Calculated properties

With r2SCAN+rVV10 on rev-vdW-DF2 geometries, we obtain for an ordered monolayer of the carboxylic acid C3H6O2 (R-COOH → RCOO* + H*, R = ethyl, H* on a surface anion) on clean GaN(10-10) surface (2.43 × 10¹⁴ molecules/cm², 2 per cell) (remark: not checked against measurements) a reaction energy per molecule (from the uncoated surface and the gas, negative if favourable) of -3.84 eV.
Calculations on an ordered monolayer of the alkyne C8H6 (Ge-H* + R-C≡CH → Ge-CH=CHR*, R = phenyl) on Ge(111) with every atop Ge site capped by one H atom (3.61 × 10¹⁴ molecules/cm², 2 per cell) with rev-vdW-DF2 (remark: not checked against measurements) yield a reaction energy per molecule (from the uncoated surface and the gas, negative if favourable) of -2.24 eV and a reaction energy per area (from the uncoated surface and the gas, negative if favourable) of -8.1 eV/nm².
Calculations on an ordered monolayer of the alkene C10H20 (Si-H* + R-CH=CH2 → Si-CH2CH2R*, R = octyl) on Si(110) with every atop Si site capped by one H atom (4.79 × 10¹⁴ molecules/cm², 2 per cell) with optB88-vdW on rev-vdW-DF2 geometries (remark: not checked against measurements) yield a reaction energy per molecule (from the uncoated surface and the gas, negative if favourable) of -2.20 eV.
With rev-vdW-DF2, we obtain for an ordered monolayer of the silanetriol C12H25F3O3Si (O-H* + R-Si(OH)3 → O-Si(OH)2R* + H2O, R = 12,12,12-trifluorododecyl) on 4H-SiC(0001), with one OH on each top Si atom (3.49 molecules per nm², 2 per cell) (remark: not checked against measurements; on the hexagonally stacked one of this polytype's two terraces; the silanes aren't cross-linked) a reaction energy per molecule (from the uncoated surface and the gas, negative if favourable) of -1.41 eV and a reaction energy per area (from the uncoated surface and the gas, negative if favourable) of -4.9 eV/nm².
With BEEF-vdW on rev-vdW-DF2 geometries, we obtain for an ordered monolayer of the alkene C14H28 (C-H* + R-CH=CH2 → C-CH2CH2R*, R = dodecyl) on diamond(111) with each outermost C atom bearing one H (4.56 × 10¹⁴ molecules/cm², 1 per cell) (remark: not checked against measurements) a reaction energy per molecule (from the uncoated surface and the gas, negative if favourable) of -0.69 eV.
With rev-vdW-DF2, we obtain for an ordered monolayer of the carboxylic acid C3H6O2 (R-COOH → RCOO* + ½ H2, R = ethyl) on clean Ni(111) single-crystal surface (5.5 × 10¹⁴ molecules/cm², 2 per cell) (remark: not checked against measurements) a reaction energy per molecule (from the uncoated surface and the gas, negative if favourable) of -0.91 eV, a reaction energy per area (from the uncoated surface and the gas, negative if favourable) of -5.0 eV/nm² and a work function of the uncoated surface of 5.37 eV.
With r2SCAN+rVV10 on rev-vdW-DF2 geometries, we obtain for an ordered monolayer of the alkyne C20H38 (R-C≡CH → RCC* + ½ H2, R = octadecyl) on clean TiN(100) surface (3.74 × 10¹⁴ molecules/cm², 1 per cell) (remark: not checked against measurements) a reaction energy per molecule (from the uncoated surface and the gas, negative if favourable) of -1.99 eV and a work function of the uncoated surface of 2.80 eV.
Calculations on an ordered monolayer of the alcohol C18H38O (R-OH → RO* + ½ H2, R = octadecyl) on clean NiAl(110) surface (3.46 × 10¹⁴ molecules/cm², 2 per cell) with rev-vdW-DF2 (remark: not checked against measurements) yield a reaction energy per molecule (from the uncoated surface and the gas, negative if favourable) of -2.35 eV, a reaction energy per area (from the uncoated surface and the gas, negative if favourable) of -8.1 eV/nm² and a work function of the uncoated surface of 4.89 eV.
Calculations on an ordered monolayer of the phosphonic acid C7H9O3P (R-PO(OH)2 → RPO3H* + ½ H2, R = benzyl) on bare Al(111) (4.84 molecules per nm², 2 per cell) with BEEF-vdW on rev-vdW-DF2 geometries (remark: not checked against measurements; a thicker slab binds a little more weakly) yield a reaction energy per molecule (from the uncoated surface and the gas, negative if favourable) of -2.08 eV.
Calculations on an ordered monolayer of the carboxylic acid C7H5F9O2 (R-COOH → RCOO* + ½ H2, R = 1H,1H,2H,2H-perfluorohexyl) on bare Rh(111) (2.68 molecules per nm², 1 per cell) with BEEF-vdW on rev-vdW-DF2 geometries (remark: not checked against measurements) yield a reaction energy per molecule (from the uncoated surface and the gas, negative if favourable) of -1.05 eV and a work function of the uncoated surface of 5.36 eV.
With rev-vdW-DF2, we obtain for an ordered monolayer of the carboxylic acid C19H38O2 (R-COOH → RCOO* + ½ H2, R = octadecyl) on bare WC(0001), ending in W (4.55 × 10¹⁴ molecules/cm², 1 per cell) (remark: not checked against measurements; a carboxylate has bent over, and binds through its carbon too) a reaction energy per molecule (from the uncoated surface and the gas, negative if favourable) of -3.50 eV and a reaction energy per area (from the uncoated surface and the gas, negative if favourable) of -15.9 eV/nm².
Calculations on an ordered monolayer of the amine C18H39N (R-NH2 → RNH2*, R = octadecyl) on clean Pt(111) single-crystal surface (5 × 10¹⁴ molecules/cm², 1 per cell) with optB88-vdW on rev-vdW-DF2 geometries (remark: not checked against measurements) yield a reaction energy per molecule (from the uncoated surface and the gas, negative if favourable) of -2.91 eV.
With BEEF-vdW on rev-vdW-DF2 geometries, we obtain for an ordered monolayer of the alkyne C10H18 (R-C≡CH → RCC* + ½ H2, R = octyl) on clean Ta(110) single-crystal surface (5.21 × 10¹⁴ molecules/cm², 2 per cell) (remark: not checked against measurements) a reaction energy per molecule (from the uncoated surface and the gas, negative if favourable) of -3.91 eV and a work function of the uncoated surface of 5.01 eV.
Calculations on an ordered monolayer of the carboxylic acid C8H8O2 (R-COOH → RCOO* + ½ H2, R = benzyl) on clean Cu(111) single-crystal surface (4.55 × 10¹⁴ molecules/cm², 2 per cell) with BEEF-vdW on rev-vdW-DF2 geometries (remark: not checked against measurements) yield a reaction energy per molecule (from the uncoated surface and the gas, negative if favourable) of -0.61 eV and a work function of the uncoated surface of 4.99 eV.
With BEEF-vdW on rev-vdW-DF2 geometries, we obtain for an ordered monolayer of the phosphonic acid C7H9O3P (R-PO(OH)2 → RPO3H* + ½ H2, R = benzyl) on clean Ir(111) single-crystal surface (3.93 × 10¹⁴ molecules/cm², 2 per cell) (remark: not checked against measurements; a thicker slab probably binds a little more strongly) a reaction energy per molecule (from the uncoated surface and the gas, negative if favourable) of -0.94 eV.
Calculations on an ordered monolayer of the silanetriol C7H10O3Si (O-H* + R-Si(OH)3 → O-Si(OH)2R* + H2O, R = benzyl) on β-Si3N4(0001) substrate with 6.0 OH sites/nm² and 6.0 NH sites/nm² (2 × 10¹⁴ molecules/cm², 1 per cell) with BEEF-vdW on rev-vdW-DF2 geometries (remark: not checked against measurements; the silanes aren't cross-linked; the uncoated surface has a lower, rebuilt form) yield a reaction energy per molecule (from the uncoated surface and the gas, negative if favourable) of -0.79 eV.
With r2SCAN+rVV10 on rev-vdW-DF2 geometries, we obtain for an ordered monolayer of the sulfonic acid C6H6O3S (R-SO3H → RSO3* + ½ H2, R = phenyl) on bare Ru(0001) (3.97 molecules per nm², 2 per cell) (remark: not checked against measurements) a reaction energy per molecule (from the uncoated surface and the gas, negative if favourable) of -2.45 eV and a work function of the uncoated surface of 5.17 eV.
With r2SCAN+rVV10 on rev-vdW-DF2 geometries, we obtain for an ordered monolayer of the alcohol C4H10O (R-OH → RO* + H*, R = butyl, H* on a surface anion) on clean AlN(10-10) surface (4.32 × 10¹⁴ molecules/cm², 2 per cell) (remark: not checked against measurements) a reaction energy per molecule (from the uncoated surface and the gas, negative if favourable) of -3.57 eV.
With optB88-vdW on rev-vdW-DF2 geometries, we obtain for an ordered monolayer of the carboxylic acid C11H5F17O2 (R-COOH → RCOO* + ½ H2, R = 1H,1H,2H,2H-perfluorodecyl) on bare ZrN(100) (2.73 molecules per nm², 2 per cell) (remark: not checked against measurements) a reaction energy per molecule (from the uncoated surface and the gas, negative if favourable) of -4.18 eV.
With BEEF-vdW on rev-vdW-DF2 geometries, we obtain for an ordered monolayer of C6H6O (R-OH → RO* + H*, R = phenyl, H* on a surface anion) on uncoated rutile-phase TiO2(110) (2.61 × 10¹⁴ molecules/cm², 1 per cell) (remark: not checked against measurements; sensitive to the slab's thickness) a reaction energy per molecule (from the uncoated surface and the gas, negative if favourable) of -1.02 eV.
With optB88-vdW on rev-vdW-DF2 geometries, we obtain for an ordered monolayer of the carboxylic acid C7H6O2 (R-COOH → RCOO* + H*, R = phenyl, H* on a surface anion) on clean MgO(100) surface (4.55 × 10¹⁴ molecules/cm², 2 per cell) (remark: not checked against measurements) a reaction energy per molecule (from the uncoated surface and the gas, negative if favourable) of -1.99 eV.
Calculations on an ordered monolayer of the carboxylic acid C13H26O2 (R-COOH → RCOO* + H*, R = dodecyl, H* on a surface anion) on bare RuO2(110) (3.4 molecules per nm², 2 per cell) with optB88-vdW on rev-vdW-DF2 geometries (remark: not checked against measurements; r2SCAN+rVV10's magnetism here may be an artefact; without spin, though the layer may be magnetic) yield a reaction energy per molecule (from the uncoated surface and the gas, negative if favourable) of -3.77 eV.
With BEEF-vdW on rev-vdW-DF2 geometries, we obtain for an ordered monolayer of the aminosilane C14H16F17NSi (O-H* + R-SiMe2(NMe2) → O-SiMe2R* + HNMe2, R = 1H,1H,2H,2H-perfluorodecyl) on hydroxylated monoclinic HfO2(001) at a bridging-OH density of 7.6 nm⁻² (2.53 × 10¹⁴ molecules/cm², 2 per cell) (remark: not checked against measurements) a reaction energy per molecule (from the uncoated surface and the gas, negative if favourable) of -1.28 eV.
Calculations on an ordered monolayer of the thiol C4H10S (R-SH → RS* + ½ H2, R = butyl) on clean Pd(111) single-crystal surface (5.09 × 10¹⁴ molecules/cm², 1 per cell) with r2SCAN+rVV10 on rev-vdW-DF2 geometries (remark: not checked against measurements; r2SCAN+rVV10's magnetism here may be an artefact) yield a reaction energy per molecule (from the uncoated surface and the gas, negative if favourable) of -1.89 eV and a work function of the uncoated surface of 5.34 eV.